Simulation summary

1. SnWPt2S4Se4 in C2/m: DFT (LDA) (remark: doubtful: it includes the strain energy of another functional's geometry) ΔH_mix relative to SnPtS2Se2 (P-3m1) and WPtS2Se2 (P-3m1) -20.21 meV per atom